Simulation summary

PBE+D3(BJ) predicts that AgAlCu (P3m1) has a density of electronic states g(E) within roughly 0.4 eV on either side of the Fermi level of 0.314 states/eV per atom.
PBE gives the (110) surface of BCa3N3 (P4/mmm) (5.1 Å thick) a calculated VBM–CBM gap of 0.89 eV.